DFT results

compound  case  theory  remark  transition level above valence band of 4H-SiC (+2/+1) [eV]
interstitial O near the interface of SiO2 on the polar faces of 4H-SiC  0.6 Å into the amorphous SiO2 from interface 2, the C face, (000-1), of 4H-SiC against SiO2, bonded to 1 C + 2 Si at charge +2, bonded to 2 Si at charge -2  DFT-r2SCAN  one site in one model; a metastable level in HSE06; its depth differs with its charge; the same calculation in HSE06 missed its lab check  0.10